Calculated properties

CoCuPd8 [Cmmm]
functional: DFT-r2SCAN
DOS within ~0.2 eV of EF: 1.076 states/eV per atom
spin polarisation in the vicinity of the Fermi level: -58.13 %
maximum site-projected spin moment: 2.384 μ_B

MgCdZnO3 [P-3m1], -1% uniaxial strain along [0001]
functional: DFT-r2SCAN
a: 3.105 angstrom
c lattice constant: 15.25 angstrom
density: 6.526 g/cm^3
average nearest-neighbor distance ⟨dNN⟩: 2.164 angstrom
shortest center-to-vertex distance in the Mg coordination polyhedron: 2.125 angstrom
distance from Mg to its farthest first-shell neighbor: 2.134 angstrom

Ga4P2AsSb [Pmm2]
functional: GFN1-xTB (tight binding)
bulk elastic modulus: 63 GPa

Ir2Hf2Ca [I4/mmm]
functional: MACE-MPA-0 (machine-learned potential)
E_f: -0.77 eV per atom